[r²SCAN+rVV10] reduced-density amorphous SiO2, one H2 molecule, energetically preferred site in one glass model, centered 3.05 Å from the nearest atom of the unperturbed network, closest approach H–O at 2.75 Å, guest at rest (remark: the glass is a bond-switching model): highest harmonic vibrational wavenumber of the guest in the rigid glass = 4350 1/cm, 2nd highest harmonic frequency from the guest-only partial Hessian = 250 1/cm, harmonic vibrational frequency of the guest's 3rd highest mode with the glass atoms frozen = 210 1/cm, 4th highest harmonic frequency from the guest-only partial Hessian = 200 1/cm, 5th highest harmonic frequency from the guest-only partial Hessian = 140 1/cm